Simulation summary

formula, symmetry, system, method, isotropic surface stress f (tensile positive) [N/m]
Y3Cu2(001) slab, No. 65, "terminated by a half layer of Y, with YCu2 beneath", r²SCAN, 1.1
CsCl-type LiHg, Pm-3m, "(111) surface, ending in half a plane of Hg over Li", r²SCAN, 0.2